{"formula": "RbNa2TaSe4", "sg": "I-42m", "case": "at 4 GPa", "xc": "PBEsol", "remark": "without LO-TO splitting", "highest zone-center phonon [cm⁻¹]": 283}
{"formula": "K₃O₄F", "sg": "No. 139", "xc": "HSEsol", "remark": "without LO-TO splitting", "highest zone-center phonon [cm⁻¹]": 1303}
{"formula": "KMgCuS₂", "sg": "No. 13", "case": "under +3% shear between [001] and [010]", "xc": "r2SCAN", "remark": "without LO-TO splitting", "highest zone-center phonon [cm⁻¹]": 415}
{"formula": "Ag₂Cd₂In₂TeSe₅", "sg": "No. 1", "xc": "r2SCAN", "remark": "without LO-TO splitting", "highest zone-center phonon [cm⁻¹]": 220}
{"formula": "ZnPSe", "sg": "Pmn21", "xc": "MACE-MPA-0 (machine-learned potential)", "remark": "without LO-TO splitting", "highest zone-center phonon [cm⁻¹]": 352}
{"formula": "V₂AlC MAX phase", "sg": "No. 194", "case": "ε_[112̄0] = -2%, uniaxial", "xc": "PBEsol", "remark": "without LO-TO splitting", "highest zone-center phonon [cm⁻¹]": 742}
{"formula": "MgPtCu₂", "sg": "No. 123", "xc": "PBEsol", "remark": "without LO-TO splitting", "highest zone-center phonon [cm⁻¹]": 316}
{"formula": "L12 FePt3", "sg": "Pm-3m", "xc": "HSE06", "remark": "not the ground state; without LO-TO splitting", "highest zone-center phonon [cm⁻¹]": 189}
{"formula": "Ga2Al3N3P2", "sg": "R3m", "case": "at 7.5 GPa", "xc": "SevenNet-0 (machine-learned potential)", "remark": "doubtful: it relaxed to a cell whose proportions differ from the given one's by over 8%; without LO-TO splitting", "highest zone-center phonon [cm⁻¹]": 726}
{"formula": "InAlWO6", "sg": "P-31c", "xc": "r2SCAN+D3(BJ)-ATM", "remark": "without LO-TO splitting", "highest zone-center phonon [cm⁻¹]": 831}
{"formula": "Mg₄ZnCd₃Hg₄", "sg": "No. 215", "case": "cell parameters taken from Mg₄ZnCd₃In₄", "xc": "r2SCAN", "remark": "without LO-TO splitting", "highest zone-center phonon [cm⁻¹]": 204}
{"formula": "Ca₂AuCu", "sg": "No. 123", "xc": "PBEsol", "remark": "without LO-TO splitting", "highest zone-center phonon [cm⁻¹]": 205}